DFT results

Compound; Symmetry; Functional; Electron band mass [m_0]
Bi2Si2O7; C2/m; r2SCAN; 0.71